First-principles data

With transition-state theory on r2SCAN+rVV10, we obtain for tetrakis(dimethylamido)hafnium adsorbed on a full inhibitor layer of butyltrihydroxysilane (bound by Si(nBu)(OH)3 + H* → SiC4H11O2* + H2O; 2.8 per nm²), less one molecule per cell, on amorphous SiO₂ with 4.1 OH/nm² (1.45 nm² cell, gas at 10 Pa) (remark: not checked against measurements; a better pose may have been missed; one patch of a glass that a learned potential made; the slab has a lower form; with estimated vibrations) a log₁₀ of the equilibrium fractional surface coverage of the undissociated molecule at 250 °C, reactions excluded of -8.5.
Calculations on bis(acetylacetonato)dioxomolybdenum adsorbed on a full inhibitor layer of acetylacetone (enol) (bound by Hacac + NH2* → C5H7O2* + NH3; 3.4 per nm²), less one molecule per cell, on amorphous Si3N4 with 4.3 NH2 and 4.3 NH per nm² (1.16 nm² cell, gas at 10 Pa) with transition-state theory on r2SCAN+rVV10 (remark: not checked against measurements; crowded by its periodic images; one patch of a glass that a learned potential made; the slab has a lower form; with estimated vibrations) yield a log₁₀ of the equilibrium fractional surface coverage of the undissociated molecule at 250 °C, reactions excluded of -4.7.